First-principles data

Compound & Space group & System & Method & Remark & net magnetic moment μ [μ_B/atom] \\
\hline
VMoCo4 & C2/m, monoclinic & - & WC & - & 0.44 \\
ScLaBiFeO6 & R3 & - & DFT (LDA) & not the ground state & 0.50 \\
tetragonal FeTe & P4/nmm & sheet, 3 layers & PBE+D3(BJ) & - & 0.99 \\
CrTaO4 (chromium tantalate) & Cmmm, orthorhombic & (1 0 0) slab, slab thickness = 12.9 Å & DFT-PBEsol & - & 0.48 \\
TaVSn2S6TeSe & P3m1 & - & DFT (LDA) & - & 0.09 \\
FeBr3 (ferric bromide) & R-3, rhombohedral & 2D slab, N = 2 layers & DFT (LDA) & - & 1.20 \\
CoCuO4 & Cmmm, orthorhombic & - & revPBE & - & 0.34 \\
Co4C & Pm-3m, cubic & - & PW91 & - & 1.15 \\